Q: What does r2SCAN give for Nb4B2SnS (P-6m2)?
A: The lowest optical phonon at the zone centre (negative if imaginary) is 91.37 cm⁻¹.

Q: What does r2SCAN give for ordered Mg0.5Cd0.5S0.5Se0.5 (P3m1) (2 GPa)?
A: The lowest optical phonon at the zone centre (negative if imaginary) is 53.98 cm⁻¹, the mean lattice thermal conductivity at 300 K is 8.627 W/(m K), the lattice thermal conductivity across the c axis at 300 K is 9.697 W/(m K), the lattice thermal conductivity along the c axis at 300 K is 6.488 W/(m K) and the mean lattice thermal conductivity at 300 K with a single isotope of each element is 8.903 W/(m K).

Q: What does MACE-MPA-0 (machine-learned potential) give for Lu2AgC (R-3m)?
A: The lowest optical phonon at the zone centre (negative if imaginary) is 68.83 cm⁻¹.

Task: estimate the EAM (force field) result for MoCo2Au2 (P-3m1).
Answer: lowest optical phonon at the zone centre (negative if imaginary) 38.52 cm⁻¹

Task: estimate the LDA result for ordered Cd0.4Mg0.6S0.6Se0.4 (R3m).
Answer: lowest optical phonon at the zone centre (negative if imaginary) 23.86 cm⁻¹

Task: estimate the PET-OMAD-S (machine-learned potential) result for Zr2InN (R3m).
Answer: lowest optical phonon at the zone centre (negative if imaginary) 79.22 cm⁻¹

Q: What does PBEsol give for TaTiMoP3 (R3)?
A: The lowest optical phonon at the zone centre (negative if imaginary) is 171.9 cm⁻¹.

Q: What does rVV10 give for ordered TiPtS3Te0.5Se0.5 (Cm) (lattice fixed to that of Sn2Pt2S6TeSe)?
A: The lowest optical phonon at the zone centre (negative if imaginary) is -25.05 cm⁻¹.

Q: What does r2SCAN give for Cu3Au-type Pt3Sn?
A: The lowest optical phonon at the zone centre (negative if imaginary) is 86.83 cm⁻¹.

Q: What does rev-vdW-DF2 give for Sc2IrPd (P4/mmm)?
A: The lowest optical phonon at the zone centre (negative if imaginary) is 91.48 cm⁻¹.

Q: What does r2SCAN+D4 give for La4O4TeS (Cmmm) ((100)-plane biaxial strain: +1.6%)?
A: The lowest optical phonon at the zone centre (negative if imaginary) is 47.74 cm⁻¹, the mean electronic relative permittivity is 5.628 and the long-wavelength refractive index (mean over directions) is 2.372.

Q: What does PET-OMat-S (machine-learned potential) give for PbO2 (C2/m) (+1% uniaxial deformation along [010])?
A: The lowest optical phonon at the zone centre (negative if imaginary) is 71.49 cm⁻¹.

Q: What does HSEsol give for Ta3W2Cu (P4/mmm)?
A: The lowest optical phonon at the zone centre (negative if imaginary) is 64.27 cm⁻¹.

Q: What does PBEsol give for Ni3PdTl8 (Pm-3m)?
A: The lowest optical phonon at the zone centre (negative if imaginary) is 31.92 cm⁻¹.

Q: What does HSE06 give for LiSi2P3 (Imm2)?
A: The lowest optical phonon at the zone centre (negative if imaginary) is 103.4 cm⁻¹.

Q: What does LDA give for LiY2AuO2Te2 (P-4m2) (+2.4% uniaxial deformation along [100])?
A: The lowest optical phonon at the zone centre (negative if imaginary) is 36.53 cm⁻¹.